DFT results

Crystal & Symmetry & System & experimental value & Theory & net magnetization [μB per atom] \\
\hline
Ni₂Ru₅Sn₄ & P3m1 & - & - & DFT-PBEsol & 0.09 \\
cubic GaMn₃ & Fm-3m & +2% (111) biaxial strain & GaMn3 (cubic D0_3, Fm-3m): saturation moment per atom = 0.133 μB (film, 300 K, on V-buffered MgO, possible atomic disorder) & DFT (LDA) & 0.02 \\
MnPdS₃Se & Cm & uniaxial [010] strain of +0.8% & - & SCAN+rVV10 & 0.49 \\
MnMoTa & Imma & - & - & MVS & 0.72 \\